Relaxed structures from a DFT study of Fe on Zn's site in ZnSe (F-43m)

They can include metastable forms and reference structures, such as a clean host or a free molecule. Learned potentials proposed many of the starting structures, and made any amorphous part.

A periodic cell (FeSe128Zn127, charge +1, net moment 5 μB), relaxed in HSE06:
256
Lattice="-11.4021 11.4021 11.4021 11.4021 -11.4021 11.4021 11.4021 11.4021 -11.4021" pbc="T T T"
Se 10.001 10.001 -10
Zn 11.437 8.529 -8.529
Zn 8.529 11.437 -8.529
Se 9.976 7.134 -7.134
Se 7.134 9.976 -7.134
Zn 5.705 5.705 -5.705
Zn 11.405 5.701 -5.701
Zn 8.554 8.555 -5.695
Zn 5.701 11.405 -5.701
Se 4.277 4.278 -4.278
Se 9.976 4.279 -4.279
Se 15.68 4.274 -4.274
Se 7.128 7.128 -4.278
Se 12.827 7.125 -4.274
Se 4.279 9.977 -4.279
Se 9.976 9.976 -4.27
Se 7.125 12.827 -4.274
Se 4.273 15.68 -4.274
Zn 5.713 2.86 -2.86
Zn 11.402 2.853 -2.853
Zn 2.86 5.714 -2.86
Zn 8.554 5.704 -2.852
Zn 5.703 8.554 -2.852
Zn 2.852 11.402 -2.853
Zn 17.097 2.847 -2.847
Zn 14.254 5.698 -2.848
Zn 11.404 8.55 -2.844
Zn 8.549 11.404 -2.844
Zn 5.698 14.254 -2.848
Zn 2.847 17.097 -2.848
Se 4.285 1.425 -1.425
Se 9.979 1.426 -1.427
Se 15.672 1.426 -1.426
Se 1.424 4.286 -1.424
Se 7.128 4.277 -1.425
Se 12.826 4.276 -1.426
Se 4.277 7.128 -1.425
Se 9.976 7.126 -1.424
Se 1.426 9.979 -1.426
Se 7.125 9.976 -1.424
Se 4.276 12.826 -1.426
Se 1.426 15.672 -1.426
Fe 0 0 0
Zn 5.722 0 0
Zn 11.402 0 0
Zn 17.082 0 0
Zn 2.873 2.873 -0.035
Zn 8.558 2.852 -0.002
Zn 14.246 2.852 0.002
Zn 0 5.722 0
Zn 5.701 5.701 -0.003
Zn 11.402 5.701 0
Zn 8.549 8.549 0
Zn 2.852 8.558 -0.002
Zn 0 11.402 0
Zn 5.701 11.402 0
Zn 2.852 14.246 0.002
Zn 0 17.082 0
Se 4.285 -1.424 1.425
Se 9.979 -1.427 1.427
Se 15.672 -1.426 1.426
Se 1.401 1.402 1.402
Se 7.131 1.426 1.426
Se 12.825 1.427 1.427
Se 18.518 1.424 1.425
Se -1.425 4.286 1.424
Se 4.268 4.268 1.426
Se 9.978 4.276 1.426
Se 15.676 4.277 1.425
Se 1.426 7.132 1.426
Se 7.123 7.123 1.426
Se 12.828 7.126 1.424
Se -1.427 9.979 1.426
Se 4.276 9.978 1.426
Se 9.975 9.975 1.423
Se 1.426 12.825 1.427
Se 7.126 12.828 1.424
Se -1.426 15.672 1.426
Se 4.277 15.676 1.425
Se 1.424 18.519 1.425
Zn 17.097 -2.847 2.848
Zn 5.707 2.847 2.847
Zn 2.847 5.707 2.848
Zn 8.55 5.698 2.848
Zn 11.4 8.55 2.844
Zn 5.698 8.55 2.848
Zn 8.55 11.4 2.844
Zn -2.848 17.097 2.847
Zn 5.713 -2.86 2.86
Zn 11.402 -2.853 2.853
Zn 2.873 -0.036 2.873
Zn 8.557 -0.002 2.852
Zn 14.246 0.002 2.852
Zn -0.036 2.873 2.873
Zn 11.402 2.853 2.853
Zn 17.09 2.86 2.86
Zn -2.86 5.714 2.86
Zn 14.25 5.703 2.852
Zn -0.002 8.558 2.852
Zn -2.853 11.402 2.853
Zn 2.853 11.402 2.853
Zn 0.002 14.246 2.852
Zn 5.703 14.25 2.852
Zn 2.86 17.091 2.86
Se 4.277 -4.278 4.278
Se 9.976 -4.279 4.279
Se 15.68 -4.274 4.274
Se 1.424 -1.424 4.286
Se 7.128 -1.425 4.277
Se 12.826 -1.426 4.276
Se -1.425 1.424 4.286
Se 4.268 1.426 4.268
Se 9.978 1.426 4.276
Se 15.676 1.425 4.277
Se -4.278 4.278 4.278
Se 1.425 4.268 4.268
Se 7.123 4.274 4.274
Se 12.827 4.279 4.279
Se -1.425 7.128 4.277
Se 4.273 7.124 4.274
Se 9.977 7.125 4.274
Se -4.28 9.976 4.279
Se 1.426 9.978 4.276
Se 7.125 9.977 4.274
Se -1.426 12.826 4.276
Se 4.279 12.828 4.279
Se -4.274 15.68 4.274
Se 1.425 15.676 4.277
Zn 5.705 -5.705 5.705
Zn 11.405 -5.701 5.701
Zn 2.859 -2.86 5.714
Zn 8.554 -2.852 5.704
Zn 14.254 -2.848 5.698
Zn 0 0 5.723
Zn 5.701 -0.003 5.701
Zn 11.402 0 5.701
Zn 2.847 2.847 5.707
Zn 8.55 2.848 5.698
Zn -2.86 2.86 5.714
Zn 14.25 2.852 5.704
Zn -5.705 5.705 5.705
Zn -0.004 5.701 5.701
Zn 5.697 5.697 5.697
Zn 11.399 5.701 5.701
Zn 8.542 8.542 5.689
Zn -2.852 8.554 5.704
Zn 2.848 8.55 5.699
Zn -5.701 11.405 5.701
Zn 0 11.402 5.701
Zn 5.701 11.399 5.701
Zn -2.848 14.254 5.698
Zn 2.852 14.25 5.704
Se 9.976 -7.134 7.134
Se 7.128 -4.278 7.128
Se 12.827 -4.274 7.125
Se 4.277 -1.425 7.128
Se 9.976 -1.424 7.126
Se 1.425 1.426 7.132
Se 7.122 1.426 7.123
Se 12.828 1.424 7.126
Se -1.425 4.277 7.128
Se 4.273 4.274 7.124
Se 9.977 4.274 7.125
Se -4.279 7.128 7.128
Se 1.425 7.123 7.123
Se 7.124 7.124 7.124
Se 12.827 7.134 7.134
Se -7.134 9.976 7.134
Se -1.424 9.976 7.126
Se 4.274 9.977 7.125
Se 9.977 9.978 7.116
Se -4.274 12.827 7.125
Se 1.424 12.828 7.126
Se 7.134 12.828 7.134
Zn 11.437 -8.528 8.529
Zn 11.404 -2.844 8.55
Zn 8.549 0 8.549
Zn 11.4 2.844 8.55
Zn 8.542 5.689 8.543
Zn -0.001 8.549 8.549
Zn 5.688 8.542 8.543
Zn 11.366 8.529 8.529
Zn -8.529 11.438 8.528
Zn -2.844 11.404 8.55
Zn 2.844 11.4 8.55
Zn 8.529 11.367 8.529
Zn 8.554 -5.695 8.555
Zn 5.703 -2.852 8.554
Zn 2.852 -0.002 8.558
Zn 5.698 2.848 8.55
Zn -0.002 2.852 8.558
Zn -2.852 5.704 8.554
Zn 2.848 5.699 8.55
Zn -5.695 8.554 8.555
Se 10.001 -10 10.001
Se 7.134 -7.134 9.977
Se 4.279 -4.279 9.977
Se 9.976 -4.27 9.976
Se 1.426 -1.427 9.979
Se 7.126 -1.424 9.976
Se -1.427 1.426 9.979
Se 4.276 1.426 9.978
Se 9.975 1.423 9.975
Se -4.28 4.279 9.977
Se 1.426 4.276 9.978
Se 7.125 4.274 9.977
Se -7.134 7.134 9.976
Se -1.424 7.126 9.976
Se 4.274 7.125 9.977
Se 9.977 7.117 9.978
Se -10.001 10.001 10.001
Se -4.27 9.976 9.976
Se 1.423 9.975 9.976
Se 7.116 9.978 9.978
Zn 8.529 -8.529 11.438
Zn 5.701 -5.701 11.406
Zn 2.852 -2.853 11.402
Zn 8.549 -2.844 11.404
Zn 0 0 11.402
Zn 5.701 0 11.402
Zn 8.549 2.844 11.4
Zn -2.853 2.853 11.402
Zn 2.853 2.853 11.402
Zn -5.701 5.701 11.406
Zn 0 5.701 11.402
Zn 5.701 5.701 11.399
Zn -8.529 8.529 11.438
Zn -2.844 8.55 11.404
Zn 2.844 8.55 11.4
Zn 8.529 8.53 11.367
Se 7.125 -4.274 12.827
Se 4.276 -1.426 12.826
Se 1.426 1.427 12.825
Se 7.126 1.424 12.828
Se -1.426 4.276 12.826
Se 4.279 4.279 12.828
Se -4.274 7.125 12.827
Se 1.424 7.126 12.828
Se 7.134 7.134 12.828
Zn 2.852 0.002 14.246
Zn 0.002 2.852 14.246
Zn 2.852 5.704 14.25
Zn 5.698 -2.848 14.254
Zn 5.703 2.852 14.25
Zn -2.848 5.698 14.254
Se 4.273 -4.274 15.68
Se 1.426 -1.426 15.672
Se -1.426 1.426 15.672
Se 4.277 1.425 15.676
Se -4.274 4.274 15.68
Se 1.425 4.277 15.676
Zn 2.847 -2.848 17.097
Zn 0 0 17.082
Zn -2.848 2.847 17.097
Zn 2.86 2.86 17.091
Se 1.424 1.425 18.518

A periodic cell (FeSe128Zn127, net moment 4 μB), relaxed in HSE06:
256
Lattice="-11.4021 11.4021 11.4021 11.4021 -11.4021 11.4021 11.4021 11.4021 -11.4021" pbc="T T T"
Zn 11.398 8.552 -8.551
Se 9.974 7.127 -7.126
Zn 5.699 5.701 -5.7
Zn 11.401 5.702 -5.702
Zn 8.549 8.552 -5.7
Zn 5.695 11.403 -5.697
Se 4.275 4.275 -4.275
Se 9.976 4.277 -4.276
Se 15.674 4.277 -4.277
Se 7.125 7.126 -4.275
Se 12.826 7.128 -4.277
Se 4.272 9.976 -4.273
Se 9.975 9.977 -4.277
Se 7.125 12.827 -4.276
Se 4.275 15.678 -4.276
Zn 5.703 2.851 -2.851
Zn 11.401 2.851 -2.851
Zn 17.098 2.851 -2.851
Zn 8.552 5.702 -2.851
Zn 14.25 5.702 -2.851
Zn 11.401 8.553 -2.851
Zn 8.55 11.402 -2.851
Zn 5.7 14.252 -2.85
Zn 2.849 5.699 -2.849
Zn 5.699 8.551 -2.85
Zn 2.848 11.402 -2.848
Zn 2.851 17.103 -2.85
Se 4.279 1.427 -1.426
Se 9.976 1.425 -1.425
Se 15.675 1.425 -1.425
Se 21.355 1.432 -1.431
Se 1.424 4.273 -1.424
Se 7.128 4.277 -1.425
Se 12.826 4.277 -1.425
Se 18.519 4.281 -1.426
Se 4.275 7.125 -1.425
Se 9.976 7.128 -1.425
Se 1.424 9.976 -1.424
Se 7.125 9.977 -1.425
Se 4.275 12.828 -1.425
Se 1.424 15.679 -1.424
Fe -0.001 0 0.001
Zn 5.702 0 0.001
Zn 11.401 0 0.001
Zn 17.1 0 0.001
Zn 2.861 2.858 0.002
Zn 8.552 2.851 0.001
Zn 14.25 2.851 0
Zn 19.941 2.858 -0.001
Zn -0.001 5.699 0.001
Zn 5.705 5.705 0
Zn 11.401 5.702 0.001
Zn 17.097 5.705 0.001
Zn 2.85 8.551 0.001
Zn 8.552 8.553 0
Zn -0.001 11.402 0.001
Zn 5.7 11.402 0.001
Zn 2.85 14.253 0
Zn -0.001 17.105 0.001
Se 4.279 -1.427 1.427
Se 9.976 -1.426 1.426
Se 15.675 -1.425 1.426
Se 21.355 -1.432 1.432
Se 1.447 1.432 1.432
Se 7.127 1.425 1.426
Se 12.826 1.426 1.426
Se 18.522 1.427 1.427
Se -1.426 4.273 1.425
Se 4.283 4.281 1.427
Se 9.976 4.277 1.426
Se 15.674 4.277 1.426
Se 1.424 7.125 1.425
Se 7.128 7.129 1.426
Se 12.826 7.128 1.426
Se -1.426 9.976 1.425
Se 4.275 9.976 1.426
Se 9.976 9.978 1.427
Se 1.424 12.828 1.425
Se 7.125 12.827 1.426
Se -1.427 15.679 1.425
Se 4.275 15.679 1.426
Se 1.424 18.531 1.425
Zn -0.001 8.551 2.85
Zn -2.85 11.402 2.849
Zn 2.848 11.402 2.849
Zn -0.001 14.254 2.85
Zn 5.703 -2.852 2.852
Zn 11.401 -2.851 2.852
Zn 17.098 -2.851 2.852
Zn 2.861 0.001 2.858
Zn 8.552 0 2.852
Zn 14.25 0 2.852
Zn 19.941 -0.001 2.858
Zn 0.001 2.85 2.851
Zn 5.704 2.851 2.852
Zn 11.401 2.851 2.852
Zn 17.099 2.851 2.852
Zn -2.851 5.699 2.85
Zn 2.851 5.701 2.851
Zn 8.552 5.702 2.852
Zn 14.25 5.702 2.852
Zn 5.7 8.552 2.851
Zn 11.401 8.553 2.852
Zn 8.55 11.402 2.852
Zn 5.699 14.253 2.851
Zn 2.849 17.105 2.85
Se 4.275 -4.275 4.276
Se 9.976 -4.277 4.277
Se 15.674 -4.277 4.278
Se 1.424 -1.424 4.274
Se 7.128 -1.426 4.277
Se 12.826 -1.426 4.277
Se 18.519 -1.427 4.282
Se -1.426 1.424 4.274
Se 4.283 1.427 4.282
Se 9.976 1.426 4.277
Se 15.674 1.426 4.277
Se -4.277 4.275 4.276
Se 1.426 4.275 4.276
Se 7.128 4.277 4.278
Se 12.826 4.277 4.277
Se -1.426 7.125 4.275
Se 4.275 7.127 4.277
Se 9.976 7.128 4.278
Se -4.274 9.976 4.274
Se 1.423 9.976 4.275
Se 7.125 9.977 4.277
Se -1.426 12.828 4.275
Se 4.272 12.828 4.274
Se -4.278 15.678 4.277
Se 1.423 15.679 4.275
Zn 5.699 -5.701 5.701
Zn 11.401 -5.702 5.703
Zn 8.552 -2.851 5.703
Zn 14.25 -2.851 5.703
Zn 2.849 -2.85 5.7
Zn -0.001 0 5.7
Zn 5.705 -0.001 5.705
Zn 11.401 0 5.703
Zn -2.851 2.85 5.7
Zn 2.851 2.85 5.702
Zn 8.552 2.851 5.703
Zn 14.25 2.851 5.703
Zn -5.702 5.701 5.701
Zn -0.001 5.7 5.701
Zn 5.7 5.701 5.702
Zn 11.401 5.702 5.703
Zn -2.85 8.551 5.7
Zn 2.848 8.551 5.701
Zn 8.551 8.552 5.703
Zn -5.697 11.403 5.698
Zn -0.001 11.402 5.7
Zn 5.695 11.401 5.698
Zn -2.85 14.253 5.701
Zn 2.848 14.253 5.7
Zn 8.549 14.252 5.701
Se 9.974 -7.127 7.127
Se 7.125 -4.276 7.127
Se 12.826 -4.277 7.128
Se 4.275 -1.425 7.126
Se 9.976 -1.426 7.128
Se 1.424 1.425 7.125
Se 7.128 1.426 7.129
Se 12.826 1.426 7.128
Se -1.426 4.274 7.126
Se 4.275 4.276 7.127
Se 9.976 4.277 7.128
Se -4.274 7.125 7.125
Se 1.423 7.126 7.126
Se 7.125 7.127 7.127
Se 12.828 7.127 7.127
Se -7.119 9.975 7.122
Se -1.426 9.976 7.126
Se 4.272 9.976 7.126
Se 9.976 9.978 7.13
Se -4.274 12.828 7.126
Se 1.423 12.828 7.126
Se 7.117 12.829 7.122
Zn -8.541 11.401 8.545
Zn 8.539 11.403 8.545
Zn 11.398 -8.552 8.552
Zn 8.549 -5.701 8.553
Zn 5.699 -2.85 8.552
Zn 11.401 -2.852 8.553
Zn 2.85 0 8.551
Zn 8.552 0 8.554
Zn -0.001 2.849 8.551
Zn 5.7 2.851 8.552
Zn 11.401 2.851 8.553
Zn -2.85 5.7 8.551
Zn 2.848 5.7 8.552
Zn 8.551 5.703 8.553
Zn -5.698 8.551 8.551
Zn -0.001 8.551 8.552
Zn 5.696 8.551 8.551
Zn 11.403 8.552 8.552
Zn -2.85 11.402 8.552
Zn 2.848 11.402 8.552
Se 4.272 -4.273 9.977
Se 9.975 -4.277 9.978
Se 1.424 -1.424 9.977
Se 7.125 -1.426 9.978
Se -1.426 1.424 9.977
Se 4.275 1.425 9.977
Se 9.976 1.426 9.978
Se -4.274 4.273 9.977
Se 1.423 4.274 9.977
Se 7.125 4.277 9.977
Se -7.119 7.121 9.976
Se -1.426 7.125 9.977
Se 4.272 7.125 9.977
Se 9.976 7.129 9.978
Se -9.955 9.971 9.971
Se -4.275 9.977 9.977
Se 1.423 9.977 9.977
Se 7.12 9.975 9.976
Zn 8.55 -2.851 11.403
Zn 2.848 -2.849 11.403
Zn -0.001 0 11.403
Zn 5.7 0 11.403
Zn -2.85 2.849 11.403
Zn 2.848 2.849 11.402
Zn 8.55 2.851 11.403
Zn -5.697 5.698 11.403
Zn -0.001 5.7 11.403
Zn 5.695 5.698 11.402
Zn -8.541 8.544 11.402
Zn 8.539 8.544 11.404
Zn -2.85 8.551 11.403
Zn 2.848 8.551 11.403
Se 7.125 -4.277 12.828
Se 4.275 -1.425 12.828
Se 1.424 1.424 12.829
Se 7.125 1.426 12.828
Se -1.426 4.274 12.828
Se 4.272 4.273 12.828
Se -4.274 7.125 12.828
Se 1.423 7.125 12.828
Se 7.117 7.121 12.829
Zn 5.7 -2.851 14.253
Zn 2.85 0 14.254
Zn -0.001 2.849 14.254
Zn 5.699 2.85 14.253
Zn -2.85 5.7 14.254
Zn 2.848 5.7 14.254
Zn 8.549 5.701 14.253
Se 4.275 -4.276 15.678
Se 1.424 -1.425 15.68
Se -1.427 1.425 15.68
Se 4.275 1.425 15.679
Se -4.277 4.276 15.678
Se 1.423 4.274 15.68
Zn 2.851 -2.85 17.103
Zn -0.001 0 17.105
Zn 2.849 2.85 17.105
Se 1.424 1.424 18.532

A periodic cell (FeSe128Zn127, charge +1, net moment 5 μB), relaxed in DD-r2SCAN (15.6% exact exchange):
256
Lattice="-11.3277 11.3277 11.3277 11.3277 -11.3277 11.3277 11.3277 11.3277 -11.3277" pbc="T T T"
Se 9.93 9.931 -9.931
Zn 11.361 8.472 -8.472
Zn 8.472 11.361 -8.472
Se 9.91 7.087 -7.086
Se 7.086 9.91 -7.087
Zn 5.666 5.667 -5.667
Zn 11.33 5.664 -5.663
Zn 8.497 8.498 -5.657
Zn 5.663 11.331 -5.663
Se 9.911 4.251 -4.251
Se 4.251 9.911 -4.251
Se 4.249 4.249 -4.249
Se 15.577 4.247 -4.247
Se 7.081 7.081 -4.25
Se 12.742 7.079 -4.246
Se 9.911 9.911 -4.242
Se 7.079 12.743 -4.246
Se 4.246 15.577 -4.247
Zn 5.675 2.84 -2.84
Zn 11.327 2.834 -2.834
Zn 16.984 2.83 -2.83
Zn 2.84 5.676 -2.84
Zn 8.498 5.666 -2.832
Zn 14.16 5.662 -2.83
Zn 5.665 8.498 -2.832
Zn 11.329 8.494 -2.825
Zn 2.834 11.328 -2.834
Zn 8.493 11.329 -2.826
Zn 5.661 14.16 -2.83
Zn 2.829 16.985 -2.83
Se 4.257 1.415 -1.415
Se 9.913 1.417 -1.417
Se 15.57 1.417 -1.417
Se 7.081 4.249 -1.415
Se 12.742 4.249 -1.417
Se 1.414 4.257 -1.415
Se 4.248 7.081 -1.415
Se 9.91 7.079 -1.415
Se 1.417 9.914 -1.417
Se 7.079 9.911 -1.415
Se 4.248 12.743 -1.417
Se 1.416 15.57 -1.417
Fe 0 0 0
Zn 5.684 0 0
Zn 11.327 0 0
Zn 16.97 0 0
Zn 8.502 2.834 -0.002
Zn 14.153 2.834 0.002
Zn 2.855 2.856 -0.033
Zn -0.001 5.685 0
Zn 5.664 5.664 -0.003
Zn 11.327 5.664 0
Zn 2.833 8.502 -0.002
Zn 8.493 8.494 0
Zn 0 11.328 0
Zn 5.663 11.328 0
Zn 2.833 14.153 0.002
Zn 0 16.97 0
Se 4.257 -1.415 1.415
Se 9.913 -1.417 1.417
Se 15.57 -1.417 1.417
Se 1.396 1.397 1.397
Se 7.085 1.417 1.417
Se 12.741 1.417 1.417
Se 18.398 1.415 1.415
Se 4.241 4.241 1.417
Se 9.912 4.249 1.417
Se 15.574 4.249 1.415
Se -1.415 4.257 1.415
Se 1.416 7.085 1.417
Se 7.076 7.077 1.417
Se 12.744 7.079 1.415
Se -1.418 9.914 1.417
Se 4.248 9.913 1.417
Se 9.91 9.911 1.414
Se 1.417 12.742 1.417
Se 7.079 12.745 1.415
Se -1.417 15.57 1.417
Se 4.248 15.574 1.415
Se 1.414 18.398 1.415
Zn 5.675 -2.84 2.841
Zn 11.327 -2.834 2.834
Zn 16.984 -2.83 2.83
Zn 8.502 -0.002 2.834
Zn 14.153 0.002 2.834
Zn 5.67 2.83 2.83
Zn 11.327 2.834 2.834
Zn 16.979 2.841 2.84
Zn -2.841 5.676 2.841
Zn 2.829 5.671 2.83
Zn 8.495 5.662 2.83
Zn 14.157 5.666 2.833
Zn -0.002 8.502 2.834
Zn 5.661 8.495 2.83
Zn 11.326 8.494 2.826
Zn -2.835 11.328 2.834
Zn 2.834 11.328 2.834
Zn 8.493 11.326 2.826
Zn 0.001 14.153 2.834
Zn 5.665 14.158 2.833
Zn -2.83 16.985 2.83
Zn 2.84 16.98 2.841
Zn 2.855 -0.033 2.856
Zn -0.034 2.856 2.856
Se 4.249 -4.249 4.249
Se 15.577 -4.247 4.247
Se 7.081 -1.415 4.249
Se 12.742 -1.417 4.249
Se 4.241 1.418 4.241
Se 9.913 1.417 4.249
Se 15.574 1.415 4.249
Se -4.25 4.249 4.249
Se 1.417 4.241 4.241
Se 7.078 4.247 4.247
Se -1.416 7.081 4.249
Se 4.246 7.078 4.247
Se 9.912 7.079 4.247
Se 1.416 9.913 4.249
Se 7.079 9.913 4.247
Se -1.417 12.742 4.249
Se -4.247 15.577 4.247
Se 1.415 15.574 4.249
Se 9.91 -4.251 4.251
Se 1.414 -1.415 4.257
Se -1.415 1.415 4.257
Se 12.744 4.251 4.251
Se -4.252 9.911 4.251
Se 4.251 12.745 4.251
Zn 5.666 -5.667 5.667
Zn 11.33 -5.663 5.664
Zn 2.84 -2.84 5.676
Zn 8.498 -2.832 5.666
Zn 14.16 -2.83 5.662
Zn -0.001 0 5.685
Zn 5.664 -0.003 5.664
Zn 11.327 0 5.664
Zn -2.841 2.841 5.676
Zn 2.829 2.83 5.671
Zn 8.495 2.83 5.662
Zn 14.157 2.833 5.666
Zn -5.667 5.667 5.667
Zn -0.003 5.664 5.664
Zn 5.66 5.661 5.661
Zn 11.324 5.664 5.664
Zn -2.833 8.498 5.666
Zn 2.829 8.495 5.662
Zn 8.487 8.487 5.652
Zn -5.664 11.331 5.663
Zn 0 11.328 5.664
Zn 5.663 11.325 5.664
Zn -2.83 14.16 5.662
Zn 2.832 14.157 5.666
Se 9.91 -7.086 7.087
Se 7.081 -4.25 7.081
Se 12.742 -4.246 7.079
Se 4.248 -1.415 7.081
Se 9.91 -1.415 7.079
Se 1.416 1.417 7.085
Se 7.076 1.417 7.077
Se 12.744 1.415 7.079
Se -1.416 4.249 7.081
Se 4.246 4.247 7.078
Se 9.912 4.247 7.079
Se -4.25 7.081 7.081
Se 1.416 7.077 7.077
Se 7.078 7.079 7.079
Se 12.745 7.087 7.087
Se -7.087 9.91 7.087
Se -1.415 9.911 7.079
Se 4.246 9.913 7.079
Se 9.912 9.913 7.071
Se -4.247 12.743 7.079
Se 1.414 12.745 7.079
Se 7.086 12.745 7.087
Zn 11.361 -8.472 8.472
Zn 8.498 -5.657 8.498
Zn 5.666 -2.832 8.498
Zn 11.329 -2.825 8.494
Zn 2.833 -0.002 8.502
Zn 8.493 0 8.494
Zn -0.002 2.834 8.502
Zn 5.661 2.83 8.495
Zn 11.326 2.826 8.494
Zn -2.833 5.666 8.498
Zn 2.829 5.662 8.495
Zn 8.487 5.652 8.487
Zn -5.657 8.498 8.498
Zn 0 8.494 8.494
Zn 5.651 8.487 8.487
Zn 11.294 8.472 8.472
Zn -2.826 11.329 8.494
Zn 2.825 11.326 8.494
Zn 8.472 11.294 8.472
Zn -8.473 11.361 8.472
Se 9.93 -9.931 9.931
Se 7.086 -7.086 9.91
Se 4.251 -4.251 9.911
Se 9.911 -4.242 9.911
Se 1.417 -1.417 9.914
Se 7.079 -1.415 9.911
Se -1.418 1.417 9.914
Se 4.248 1.417 9.913
Se 9.91 1.414 9.911
Se 1.416 4.249 9.913
Se 7.079 4.247 9.913
Se -4.252 4.251 9.911
Se -7.087 7.087 9.91
Se -1.415 7.079 9.911
Se 4.246 7.079 9.913
Se 9.912 7.071 9.913
Se -9.932 9.931 9.931
Se -4.243 9.911 9.911
Se 1.414 9.911 9.911
Se 7.07 9.913 9.913
Zn 5.663 -5.663 11.331
Zn 2.834 -2.834 11.328
Zn 8.493 -2.825 11.329
Zn 0 0 11.328
Zn 5.663 0 11.328
Zn -2.835 2.834 11.328
Zn 2.834 2.834 11.328
Zn 8.493 2.826 11.326
Zn -5.664 5.664 11.331
Zn -0.001 5.664 11.328
Zn 5.663 5.664 11.325
Zn -2.826 8.494 11.329
Zn 2.825 8.494 11.326
Zn 8.472 8.472 11.294
Zn 8.472 -8.472 11.361
Zn -8.473 8.472 11.361
Se 7.079 -4.246 12.743
Se 4.248 -1.417 12.742
Se 1.417 1.417 12.742
Se 7.079 1.415 12.745
Se -1.417 4.249 12.743
Se 4.251 4.251 12.745
Se -4.247 7.079 12.743
Se 1.414 7.079 12.745
Se 7.086 7.087 12.745
Zn 5.661 -2.83 14.16
Zn 2.833 0.002 14.153
Zn 0.001 2.834 14.153
Zn 5.665 2.833 14.157
Zn -2.83 5.662 14.16
Zn 2.832 5.666 14.157
Se 4.246 -4.247 15.577
Se 1.416 -1.417 15.57
Se -1.417 1.417 15.57
Se 4.248 1.415 15.574
Se -4.247 4.247 15.577
Se 1.415 4.249 15.574
Zn 2.829 -2.83 16.985
Zn 0 0 16.97
Zn -2.83 2.83 16.985
Zn 2.84 2.841 16.98
Se 1.414 1.415 18.398
